Q: What does DFT-LDA give for ditantalum pentoxide (Ta2O5) (space group Cmmm, orthorhombic) (under uniaxial strain of +4.5% in the [001] direction, other dimensions fixed)?
A: The energy difference ΔE with respect to the unstrained lattice is 58.23 meV atom⁻¹ and the uniaxial stress σ (positive in tension) is 29.14 GPa.

Task: estimate the MACE-MPA-0 (machine-learned potential) result for Sc2InHf2N5 (space group R-3m) (-1% uniaxial strain along [11-20]).
Answer: energy difference ΔE with respect to the unstrained lattice 1.286 meV atom⁻¹ and uniaxial stress σ (positive in tension) -3.063 GPa

Q: What does GGA-PBEsol give for lanthanum aluminium oxide (LaAlO3) (space group Imma, orthorhombic) (+3.6% biaxial strain parallel to (001), zero out-of-plane strain)?
A: The energy difference ΔE with respect to the unstrained lattice is 36.91 meV atom⁻¹ and the average in-plane normal stress (+ tensile, − compressive) is 14.23 GPa.

Task: estimate the PET-OMat-S (machine-learned potential) result for Ga2Al3As4Sb (space group R3m, rhombohedral) ((10-10) biaxial strain, ε = +1.2%).
Answer: energy difference ΔE with respect to the unstrained lattice 2.769 meV atom⁻¹ and average in-plane normal stress (+ tensile, − compressive) 1.443 GPa

Q: What does PET-OMAD-S+D3(BJ) (machine-learned potential) give for CdHgBr2I2 (space group P-4m2) (+1% uniaxial strain along [110])?
A: The energy difference ΔE with respect to the unstrained lattice is 0.120 meV atom⁻¹ and the uniaxial stress σ (positive in tension) is 0.120 GPa.

Task: estimate the PBE+D3(BJ) result for demicheleite-(Br) (bismuth thiobromide) (under uniaxial strain of +2.4% in the [001] direction, other dimensions fixed).
Answer: energy difference ΔE with respect to the unstrained lattice 1.097 meV atom⁻¹ and uniaxial stress σ (positive in tension) 0.638 GPa

Q: What does LCBOP (force field) give for a two-dimensional crystal of carbon (C) (ΔL/L0 = +4.8% along the in-plane direction orthogonal to a shortest lattice vector, other dimensions clamped)?
A: The energy difference ΔE with respect to the unstrained lattice is 55.89 meV atom⁻¹ and the σ2D (uniaxial, tensile positive) is 13.53 N/m.

Task: estimate the GGA-PBE result for Re2MoO9 (space group P4/mmm, tetragonal) ((001) biaxial strain, ε = +2.4%) (remark: doubtful).
Answer: energy difference ΔE with respect to the unstrained lattice 27.95 meV atom⁻¹

Q: What does PET-OMat-S (machine-learned potential) give for Sc2InAlN4 (space group R-3m, rhombohedral) (+1% [0001] uniaxial strain)?
A: The energy difference ΔE with respect to the unstrained lattice is 1.330 meV atom⁻¹ and the uniaxial stress σ (positive in tension) is 3.761 GPa.

Task: estimate the Stillinger-Weber (force field) result for Cd7S5Se2 (space group I-4m2, tetragonal) (shear strain of +1.12% between the [001] and [110] directions).
Answer: energy difference ΔE with respect to the unstrained lattice 0.433 meV atom⁻¹ and τ 0.484 GPa

Task: estimate the PET-OMAD-S (machine-learned potential) result for CdZnSSe (space group P3m1, trigonal) (+1.2% [0001] uniaxial strain).
Answer: energy difference ΔE with respect to the unstrained lattice 0.949 meV atom⁻¹ and uniaxial stress σ (positive in tension) 1.078 GPa

Q: What does bond-order (force field) give for wurtzite gallium monoarsenide (under uniaxial strain of +1.5% in the [0001] direction, other dimensions fixed)?
A: The energy difference ΔE with respect to the unstrained lattice is 2.174 meV atom⁻¹ and the uniaxial stress σ (positive in tension) is 2.033 GPa.

Q: What does SevenNet-l3i5 (machine-learned potential) give for rock-salt zinc monoxide ((110) biaxial strain, ε = -3%)?
A: The energy difference ΔE with respect to the unstrained lattice is 15.68 meV atom⁻¹ and the average in-plane normal stress (+ tensile, − compressive) is -8.285 GPa.

Task: estimate the PET-OMat-S (machine-learned potential) result for SnGeSi4N8 (space group Pm, monoclinic) ((001) biaxial strain, ε = -2%).
Answer: energy difference ΔE with respect to the unstrained lattice 9.559 meV atom⁻¹ and average in-plane normal stress (+ tensile, − compressive) -6.612 GPa

Q: What does PBE+D3(BJ) give for anhydrous lithium hydroxide (LiOH) (space group P4/nmm, tetragonal) (under uniaxial strain of -2.4% in the [110] direction, other dimensions fixed)?
A: The energy difference ΔE with respect to the unstrained lattice is 1.803 meV atom⁻¹ and the uniaxial stress σ (positive in tension) is -2.175 GPa.

Task: estimate the WC result for Zn2InAlO5 (space group P63/mmc, hexagonal) (+2% biaxial strain parallel to (0001), zero out-of-plane strain).
Answer: energy difference ΔE with respect to the unstrained lattice 9.950 meV atom⁻¹ and average in-plane normal stress (+ tensile, − compressive) 6.633 GPa

Task: estimate the rigid-ion Morse (force field) result for cubic BaTiO3 (space group Pm-3m) (+3% uniaxial strain along [111], other dimensions held).
Answer: energy difference ΔE with respect to the unstrained lattice 11.52 meV atom⁻¹ and uniaxial stress σ (positive in tension) 9.355 GPa

Task: estimate the GGA-PBEsol result for α-aluminium trifluoride (shear strain of +1.5% between the [1-100] and [11-20] directions).
Answer: energy difference ΔE with respect to the unstrained lattice 0.585 meV atom⁻¹ and τ 1.136 GPa

Q: What does GFN1-xTB (tight binding) give for ordered Ge0.75Sn0.25 (space group R3m, rhombohedral) (+3% [11-20] uniaxial strain)?
A: The energy difference ΔE with respect to the unstrained lattice is 4.895 meV atom⁻¹ and the uniaxial stress σ (positive in tension) is 1.836 GPa.

Q: What does PET-OMat-S (machine-learned potential) give for VTa2NbS8 (space group Pmmm) (-3% biaxial strain in the (001) plane)?
A: The energy difference ΔE with respect to the unstrained lattice is 32.37 meV atom⁻¹ and the average in-plane normal stress (+ tensile, − compressive) is -9.331 GPa.

Q: What does GGA-PBEsol give for rutile titanium(IV) oxide (space group P42/mnm, tetragonal) (+1.5% [110] uniaxial strain)?
A: The energy difference ΔE with respect to the unstrained lattice is 2.666 meV atom⁻¹ and the uniaxial stress σ (positive in tension) is 5.840 GPa.

Q: What does PET-OMat-S (machine-learned potential) give for Cd2PCl (space group R3m) (+2.4% biaxial strain in the (0001) plane, other dimensions held)?
A: The energy difference ΔE with respect to the unstrained lattice is 9.925 meV atom⁻¹ and the average in-plane normal stress (+ tensile, − compressive) is 2.100 GPa.

Task: estimate the GGA-PBEsol result for Ga3PSb2 (space group Imm2) (-3.6% biaxial strain in the (010) plane, other dimensions held).
Answer: energy difference ΔE with respect to the unstrained lattice 33.96 meV atom⁻¹ and average in-plane normal stress (+ tensile, − compressive) -6.262 GPa

Q: What does SevenNet-0 (machine-learned potential) give for Al8AsP3Sb4 (space group R3m, rhombohedral) (under uniaxial strain of +3% in the [11-20] direction, other dimensions fixed)?
A: The energy difference ΔE with respect to the unstrained lattice is 6.032 meV atom⁻¹ and the uniaxial stress σ (positive in tension) is 2.490 GPa.

Q: What does GGA-PBEsol give for GaInO3 (space group R32, rhombohedral) (under uniaxial strain of +1.5% in the [0001] direction, other dimensions fixed)?
A: The energy difference ΔE with respect to the unstrained lattice is 1.743 meV atom⁻¹ and the uniaxial stress σ (positive in tension) is 3.803 GPa.

Q: What does DFT-LDA give for ZrPtS4 (space group P2/m, monoclinic) (+1.5% [010] uniaxial strain) (remark: doubtful: it includes the strain energy of another functional's geometry)?
A: The energy difference ΔE with respect to the unstrained lattice is 4.008 meV atom⁻¹.

Q: What does DFT-LDA give for Sn3GeS2Se6 (space group P-3m1, trigonal) ((0001) biaxial strain, ε = +1.6%)?
A: The energy difference ΔE with respect to the unstrained lattice is 3.896 meV atom⁻¹ and the average in-plane normal stress (+ tensile, − compressive) is 1.668 GPa.

Task: estimate the GGA-PBEsol result for In2Ga3AsN4 (space group P1, triclinic) (+2.4% [001] uniaxial strain).
Answer: energy difference ΔE with respect to the unstrained lattice 4.568 meV atom⁻¹ and uniaxial stress σ (positive in tension) 4.159 GPa

Q: What does GGA-PBE give for Hf2SnSiO8 (space group I-4m2, tetragonal) ((100) biaxial strain, ε = -1%)?
A: The energy difference ΔE with respect to the unstrained lattice is 3.418 meV atom⁻¹ and the average in-plane normal stress (+ tensile, − compressive) is -4.385 GPa.

Q: What does SevenNet-l3i5+D3(BJ) (machine-learned potential) give for 3R-MoSSe (under uniaxial strain of +3% in the [11-20] direction, other dimensions fixed)?
A: The energy difference ΔE with respect to the unstrained lattice is 7.926 meV atom⁻¹ and the uniaxial stress σ (positive in tension) is 4.485 GPa.

Task: estimate the GGA-PBEsol result for ordered Sn0.2Ge0.4Si0.4 (space group Cm, monoclinic) ((001) biaxial strain, ε = +1.5%).
Answer: energy difference ΔE with respect to the unstrained lattice 4.362 meV atom⁻¹ and average in-plane normal stress (+ tensile, − compressive) 1.990 GPa

Q: What does PET-OMat-S (machine-learned potential) give for ordered Mg0.2Zn0.8O (space group P3m1, trigonal) (under uniaxial strain of +3% in the [1-100] direction, other dimensions fixed)?
A: The energy difference ΔE with respect to the unstrained lattice is 6.536 meV atom⁻¹ and the uniaxial stress σ (positive in tension) is 5.585 GPa.